DFT results

formula  symmetry  theory  energy of mixing from Ti2O3 and Y2O3 in the R-3c structure [meV/atom]  Poisson's ratio (Hill average)  longitudinal speed of sound in a polycrystal [km/s]  transverse speed of sound in a polycrystal [km/s]  elastic Debye temperature [K]
TiYO<sub>3</sub>  R3c, #161  GGA-PBEsol  31.85  0.317  7.006  3.626  532.0